Task: estimate the r2SCAN+rVV10 result for the trigonal SnBi₄Po₇ (101̄3) surface (space group P3̄m1).
Answer: surface energy γ 0.42 J/m^2

Q: What does DFT (r2SCAN) give for the thiospinel CuCr₂S₄ (311) surface?
A: The surface energy γ is 0.85 J/m^2.

Q: What does DFT (r2SCAN) give for the tetragonal Sc₄TiNi₅ (111) surface (space group P4/mmm) (non-spin-polarized)?
A: The surface energy γ is 1.56 J/m^2.

Task: estimate the DFT (r2SCAN) result for the orthorhombic Hg₂BeTe₃ (310) surface (space group Imm2).
Answer: surface energy γ 0.23 J/m^2

Task: estimate the DFT (r2SCAN) result for the orthorhombic Mn₂B (111) surface.
Answer: surface energy γ 2.70 J/m^2

Task: estimate the DFT (r2SCAN) result for the (110) surface of Na2WO4 (space group Fd-3m).
Answer: surface energy γ 0.66 J/m^2

Task: estimate the r2SCAN+rVV10 result for the rhombohedral Sb₁₆Te₃ (0001) surface (space group R3̄m).
Answer: surface energy γ 0.22 J/m^2

Task: estimate the DFT (r2SCAN) result for the monoclinic Ti₂Si₂O₇ (201̄) surface (space group C2/m).
Answer: surface energy γ 1.10 J/m^2